Simulation summary

When a (010)-oriented surface of TiV$_6$Mo$_5$ in No. 65 (d$_{slab}$ = 6.5 Å) is calculated with HSE06, the E$_{vac}$ − E$_F$ is 4.88 eV.
When Co substituting for vanadium ($\mathrm{Co_{V}}$) in L10 VRh (1 of 16 replaced) is calculated with r²SCAN+rVV10 (remark: doubtful), the cell spin magnetic moment is 2.448 μB.
We ran v2-sregTM on a neutral native Pt interstitial ($\mathrm{Pt_{i}}$) in La$_2$ScPt$_3$Si$_4$ in No. 115 (30-atom simulation cell) and found that its electronic density of states near the Fermi level (within about 0.4 eV) is 0.421 states/eV per atom.
When the (101) surface of Zr2Ta2Rh in I4/mmm (6.5 Å film) is calculated with r²SCAN+D3(BJ), the E$_{vac}$ − E$_F$ is 3.02 eV.
When a neutral Sn vacancy in BaAlSnH in P3m1 (36-atom cell) is calculated with PBEsol (remark: doubtful), the cell spin magnetic moment is 0.500 μB and the maximum atom-resolved spin moment is 0.010 μB.
We ran DD-RSH-CAM on a neutral Zn vacancy ($\mathrm{V_{Zn}}$) (site 1 of 4) in ordered Mg$_{0.375}$Cd$_{0.125}$Zn$_{0.5}$O in No. 156 (48-atom simulation cell) (remark: doubtful) and found that its cell spin magnetic moment is 2 μB.
When Si substituting for Cr ($\mathrm{Si_{Cr}}$) (6-fold site) in C14 Laves phase TiCr$_2$ (1 of 24 replaced) is calculated with r²SCAN+rVV10, the substitutional energy is -1.93 eV.
We ran r²SCAN on Ga substituting for Nb in Sr2AlNbO6 in Fm-3m (1 in 4) and found that its maximum atom-resolved spin moment is 0.194 μB.
We ran PBEsol on a neutral As-on-Ga antisite defect ($\mathrm{As_{Ga}}$) (site 3 of 6) in Ga$_6$AlAs$_6$Sb in No. 160 (42-atom simulation cell) and found that its average outward breathing displacement of the defect's nearest neighbours is 0.124 Å and its maximum atomic displacement in the host lattice is 0.133 Å.
We ran WC on the (11-20) surface of Mg2STe in R3m (10.6 Å film) and found that its calculated E$_g$ is 2.15 eV.
When a (010)-oriented surface of Zr$_2$ZnAl in No. 38 (d$_{slab}$ = 10.1 Å) is calculated with MACE-MPA-0 (machine-learned potential), the surface energy γ is 1.59 J m-2.
We ran TM on Ti$_2$Cr in No. 139 and found that its electronic density of states near the Fermi level (within about 0.2 eV) is 1.679 states/eV per atom and its average Fermi velocity is 2.423 10⁵ m/s.
We ran GFN1-xTB (tight binding) on tetragonal Ag$_2$CdI$_4$ in No. 121 and found that its hole effective mass (harmonic mean over directions) is 0.904 mₑ.
When Na$_2$PtTe$_2$ in No. 36 is calculated with r²SCAN+SOC (remark: doubtful: it includes the strain energy of another functional's geometry), the enthalpy of formation is -0.80 eV atom⁻¹.
We ran MACE-MPA-0 (machine-learned potential) on H substituting for O ($\mathrm{H_{O}}$) (site 1 of 4) in La$_3$ScO$_6$ in No. 36 (1 of 24 replaced) and found that its substitutional energy is 4.85 eV.
When ordered Cs$_{1.5}$K$_{0.5}$AgSb$_{0.5}$As$_{0.5}$ in No. 6 is calculated with EV93, the relative permittivity ε$_r$ (electronic contribution, averaged over directions) is 6.262 and the n$_{avg}$ (long-wavelength limit, mean over directions) is 2.502.